Crystal, Space group, Case, Theory, Computed band gap [eV], experiment
tetragonal calcium titanate, "I4/mcm, #140", -, r²SCAN, 2.7, CaTiO3 (Pnma): band gap = 3.5 eV (approximate value)
ordered Si0.5Sn0.5, "Cm, #8", -2% biaxial strain in the (010) plane, GGA-PBEsol, 0.0, -